DFT results

LAK gives CuAu-ordered GaAlAs₂ a calculated bandgap energy of 1.66 eV.
HSE06@PBE gives an atomically thin sheet of KBiCl₄ a calculated bandgap energy of 3.65 eV.
rev-vdW-DF2 predicts that trigonal ScGe₂SbSe₅ (space group P3m1) (-2.25% isotropic strain within the (0001) plane) has a calculated bandgap energy of 0.29 eV.
DFT (PBE) predicts that cubic zinc arsenide (space group Ia-3) (-1% isotropic strain within the (001) plane) has a calculated bandgap energy of 0.00 eV. Measurements on unstrained Zn3As2 (α) find a band gap of 0.93 eV (298 K).
HSEsol gives orthorhombic BaSrZr₂O₆ (space group Pmm2) (+1.5% isotropic strain within the (001) plane) a calculated bandgap energy of 4.56 eV.
RPBE gives NbZr3O8 (space group P-4m2) a calculated bandgap energy of 0.00 eV.
HSE06 hybrid DFT gives orthorhombic B₄Al₂P₅As (space group Pmm2) a calculated bandgap energy of 0.56 eV.
PBEsol+D3 gives rock-salt sodium chloride (-1.5% uniaxial deformation along [111]) a calculated bandgap energy of 4.96 eV. When unstrained NaCl (Fm-3m) is measured, the band gap is 8.97 eV.